Calculated properties

Mo4V5 (#164) by PET-OMat-S (machine-learned potential) -> lowest zone-centre optic mode frequency (negative when imaginary) 132.0 cm^-1
ScB6As7 (R3) by GFN1-xTB (tight binding) -> lowest zone-centre optic mode frequency (negative when imaginary) 94.85 cm^-1